Simulation summary

crystal, case, theory, remark, result
amorphous In-Ga-Zn oxide (In:Ga:Zn = 2:3:1), "O atom (neighbours Ga at 1.88 Å (which has 4 O), In at 2.13 Å (5 O), In at 2.17 Å (6 O); 2.78 Å from the defect) at an O vacancy (charge +2; the missing O was bonded to 2 In, 1 Ga and 1 Zn; nearest metals In at 2.0 Å, Zn at 2.0 Å, In at 2.4 Å, Ga at 2.6 Å and Ga at 3.6 Å), 1 eV broadening, energy scale calibrated to ZnO's measured peak", r2SCAN with half a core hole, such values missed their lab check; a learned potential made the glass, "O K-edge XANES onset energy at σ = 0.25 Mb 531.07 eV; center of mass of the O K-edge XAS spectrum between 528 and 548 eV 538.55 eV; 1st peak energy in O K-XANES (of 4 peaks) 533.0 eV; O K-edge NEXAFS peak energy (2nd peak out of 4) 534.9 eV; energy of the 3rd of 4 absorption maxima at the oxygen K edge 537.7 eV; E_peak (O K-edge XAS, peak 4 of 4) 539.6 eV"
amorphous Ga₂O₃, "O atom (neighbours Ga at 1.83 Å (which has 4 O), Ga at 1.89 Å (5 O), Ga at 2.14 Å (5 O); 1.59 Å from the defect) at an O vacancy (charge +2; the missing O was bonded to 3 Ga; nearest metals Ga at 1.4 Å, Ga at 2.0 Å, Ga at 2.3 Å, Ga at 2.7 Å and Ga at 3.3 Å), spectral broadening 1 eV, measured ZnO peak used as the energy calibration standard", r2SCAN with a full core hole, such values missed their lab check; a learned potential made the glass, "O K-edge XANES onset energy at σ = 0.25 Mb 532.06 eV; center of mass of the O K-edge XAS spectrum between 528 and 548 eV 538.88 eV; 1st peak energy in O K-XANES (of 4 peaks) 533.6 eV; O K-edge NEXAFS peak energy (2nd peak out of 4) 539.0 eV; energy of the 3rd of 4 absorption maxima at the oxygen K edge 541.4 eV; E_peak (O K-edge XAS, peak 4 of 4) 544.9 eV"
low-density amorphous structure of InGaZnO₄ at 4.75 grams per cubic centimetre, "O atom (neighbours Zn at 2.00 Å (which has 4 O), Zn at 2.05 Å (4 O), In at 2.11 Å (6 O), In at 2.15 Å (5 O)), pristine structure from quench run 6, 1 eV line broadening, absolute energy scale set by the measured peak of ZnO", r2SCAN with a full core hole, such values missed their lab check; a learned potential made the glass, O K-edge XANES onset energy at σ = 0.25 Mb 531.76 eV; center of mass of the O K-edge XAS spectrum between 528 and 548 eV 538.52 eV; 1st peak energy in O K-XANES (of 3 peaks) 533.9 eV; O K-edge NEXAFS peak energy (2nd peak out of 3) 537.6 eV; energy of the 3rd of 3 absorption maxima at the oxygen K edge 541.0 eV
a-In–Ga–Zn–O with cation ratio In:Ga:Zn = 3:2:1, "O atom (neighbours Ga at 1.82 Å (which has 4 O), Zn at 1.95 Å (4 O), Ga at 1.98 Å (5 O)), pristine structure from quench run 6, 1 eV line broadening, absolute energy scale set by the measured peak of ZnO", LAK with a full core hole on r2SCAN geometries, such values missed their lab check; a learned potential made the glass, O K-edge XANES onset energy at σ = 0.25 Mb 532.27 eV; center of mass of the O K-edge XAS spectrum between 528 and 548 eV 538.50 eV; 1st peak energy in O K-XANES (of 3 peaks) 535.4 eV; O K-edge NEXAFS peak energy (2nd peak out of 3) 540.4 eV; energy of the 3rd of 3 absorption maxima at the oxygen K edge 546.2 eV
a-In–Ga–Zn–O with cation ratio In:Ga:Zn = 2:1:3, "O atom (neighbours In at 2.15 Å (which has 6 O), In at 2.18 Å (6 O), In at 2.22 Å (6 O), In at 2.28 Å (5 O)), pristine structure from quench run 3, 1 eV line broadening, absolute energy scale set by the measured peak of ZnO", LAK with a full core hole on r2SCAN geometries, such values missed their lab check; a learned potential made the glass, "O K-edge XANES onset energy at σ = 0.25 Mb 531.66 eV; center of mass of the O K-edge XAS spectrum between 528 and 548 eV 538.38 eV; 1st peak energy in O K-XANES (of 5 peaks) 533.1 eV; O K-edge NEXAFS peak energy (2nd peak out of 5) 535.2 eV; energy of the 3rd of 5 absorption maxima at the oxygen K edge 537.9 eV; E_peak (O K-edge XAS, peak 4 of 5) 540.2 eV"
amorphous In-Ga mixed oxide with a molar In-to-Ga ratio of 2:1, "O atom (of a hydroxyl; neighbours Ga at 1.92 Å (which has 4 O), Ga at 2.17 Å (5 O), In at 2.37 Å (6 O); H at 0.994 Å; 0.99 Å from the defect) at interstitial H (charge +1; as a hydroxyl; nearest metals Ga at 2.2 Å, Ga at 2.5 Å, In at 2.7 Å, In at 2.8 Å and Ga at 2.8 Å), spectral broadening 1 eV, measured ZnO peak used as the energy calibration standard", r2SCAN with a full core hole, such values missed their lab check; a learned potential made the glass, O K-edge XANES onset energy at σ = 0.25 Mb 533.97 eV; center of mass of the O K-edge XAS spectrum between 528 and 548 eV 539.49 eV; 1st peak energy in O K-XANES (of 2 peaks) 537.2 eV; O K-edge NEXAFS peak energy (2nd peak out of 2) 539.4 eV
amorphous In-Ga mixed oxide with a molar In-to-Ga ratio of 1:5, O atom (of those within 4 Å) whose 1s level changes most at an O vacancy (charge 0), LAK with a full core hole on r2SCAN geometries, such values missed their lab check; a learned potential made the glass; some sites include a lasting rearrangement of the glass, "site-averaged O K-edge XANES onset energy (32 sites, 0.25 Mb cross-section criterion, 1 eV broadening, energy scale aligned with the measured ZnO peak) 532.02 eV; minimum O K-edge absorption onset over 32 sites (cross-section threshold 0.25 Mb, 1 eV broadening, calibrated to the measured ZnO peak) 531.06 eV; O K-edge onset (σ = 0.25 Mb, 1 eV broadening, calibrated to expt. ZnO peak, max. of 32 sites) 533.03 eV; 1σ width of the distribution of O K-edge absorption onset energies over 32 sites 0.53 eV; mean O K-edge absorption onset over the 4 sites bonded to 2 Ga (cross-section threshold 0.25 Mb, 1 eV broadening, calibrated to the measured ZnO peak) 531.37 eV; mean O K-edge absorption onset over the 15 sites bonded to 3 Ga (cross-section threshold 0.25 Mb, 1 eV broadening, calibrated to the measured ZnO peak) 532.25 eV"
amorphous Ga-Zn oxide (Ga:Zn = 1:1), "O atom (of a hydroxyl; neighbours Ga at 1.98 Å (which has 5 O), Zn at 1.98 Å (4 O), Zn at 2.00 Å (4 O); H at 1.019 Å; 1.02 Å from the defect) at interstitial H (charge +1; as a hydroxyl; nearest metals Zn at 2.3 Å, Ga at 2.3 Å, Zn at 2.4 Å, Ga at 2.6 Å and Ga at 2.6 Å), 1 eV broadening, energy scale calibrated to ZnO's measured peak", LAK with a full core hole on r2SCAN geometries, such values missed their lab check; a learned potential made the glass, O K-edge XANES onset energy at σ = 0.25 Mb 534.03 eV; center of mass of the O K-edge XAS spectrum between 528 and 548 eV 540.05 eV; photon energy at the only peak of the oxygen K-edge X-ray absorption spectrum 538.7 eV
amorphous In-Ga mixed oxide with a molar In-to-Ga ratio of 3:1, "O atom (neighbours In at 2.02 Å (which has 4 O), In at 2.10 Å (5 O), In at 2.12 Å (6 O); 3.16 Å from the defect) at an O vacancy (charge +2; the missing O was bonded to 2 In and 1 Ga; nearest metals Ga at 2.1 Å, In at 2.5 Å, In at 2.7 Å, In at 3.1 Å and In at 3.2 Å), spectral broadening 1 eV, measured ZnO peak used as the energy calibration standard", r2SCAN with half a core hole, such values missed their lab check; a learned potential made the glass, "O K-edge XANES onset energy at σ = 0.25 Mb 531.16 eV; center of mass of the O K-edge XAS spectrum between 528 and 548 eV 538.56 eV; 1st peak energy in O K-XANES (of 4 peaks) 532.8 eV; O K-edge NEXAFS peak energy (2nd peak out of 4) 536.2 eV; energy of the 3rd of 4 absorption maxima at the oxygen K edge 538.7 eV; E_peak (O K-edge XAS, peak 4 of 4) 543.8 eV"
amorphous In-Zn oxide (In:Zn = 1:2), "O atom (neighbours Zn at 1.88 Å (which has 3 O), Zn at 1.99 Å (4 O), Zn at 2.14 Å (4 O), In at 2.20 Å (6 O); 3.05 Å from the defect) at an O vacancy (charge +2; the missing O was bonded to 4 Zn; nearest metals Zn at 2.0 Å, Zn at 2.1 Å, Zn at 2.3 Å, Zn at 2.5 Å and Zn at 3.5 Å), 1 eV broadening, energy scale calibrated to ZnO's measured peak", r2SCAN with a full core hole, such values missed their lab check; a learned potential made the glass; includes a lasting rearrangement of the glass, O K-edge XANES onset energy at σ = 0.25 Mb 531.52 eV; center of mass of the O K-edge XAS spectrum between 528 and 548 eV 538.39 eV; 1st peak energy in O K-XANES (of 2 peaks) 534.7 eV; O K-edge NEXAFS peak energy (2nd peak out of 2) 538.8 eV
amorphous Ga-Zn mixed oxide with a molar Ga-to-Zn ratio of 1:5, "O atom (neighbours Zn at 1.94 Å (which has 4 O), Zn at 2.01 Å (4 O), Zn at 2.02 Å (4 O), Zn at 2.03 Å (4 O)), pristine structure from quench run 4, 1 eV line broadening, absolute energy scale set by the measured peak of ZnO", r2SCAN with a full core hole, such values missed their lab check; a learned potential made the glass, O K-edge XANES onset energy at σ = 0.25 Mb 531.79 eV; center of mass of the O K-edge XAS spectrum between 528 and 548 eV 538.82 eV; 1st peak energy in O K-XANES (of 3 peaks) 533.8 eV; O K-edge NEXAFS peak energy (2nd peak out of 3) 538.8 eV; energy of the 3rd of 3 absorption maxima at the oxygen K edge 542.4 eV
a-In–Ga–Zn–O with cation ratio In:Ga:Zn = 4:1:1, "O atom (neighbours Ga at 1.85 Å (which has 4 O), In at 2.02 Å (5 O), In at 2.09 Å (5 O)), defect-free, quenched sample 6, rearranged to a lower-energy structure, broadened by 1 eV, energy axis aligned to the experimental ZnO peak", r2SCAN with half a core hole, such values missed their lab check; a learned potential made the glass, "O K-edge XANES onset energy at σ = 0.25 Mb 531.78 eV; center of mass of the O K-edge XAS spectrum between 528 and 548 eV 538.91 eV; 1st peak energy in O K-XANES (of 4 peaks) 534.5 eV; O K-edge NEXAFS peak energy (2nd peak out of 4) 537.6 eV; energy of the 3rd of 4 absorption maxima at the oxygen K edge 539.8 eV; E_peak (O K-edge XAS, peak 4 of 4) 545.3 eV"